## Al6PAs5 (space group C2), (100) surface, 12.0 Å film
r2SCAN meta-GGA results
ionisation energy: 5.68 eV

## (100) tetragonal HfZr2Ga2 surface (space group P4/mbm), 10.8 Å film
r2SCAN meta-GGA results
density of electronic states g(E) within roughly 0.2 eV on either side of the Fermi level: 1.165 states/eV per atom

## (001) orthorhombic Fe3N2 surface (space group Pnma), 22.0 Å film
r2SCAN meta-GGA results
density of electronic states g(E) within roughly 0.2 eV on either side of the Fermi level: 0.519 states/eV per atom
spin polarization near EF: -27.77 %
highest spin magnetic moment among all atomic sites: 3.244 μ_B

## ScRhTe (space group F-43m)
evGW0@r2SCAN results
theoretical band-gap energy: 0.68 eV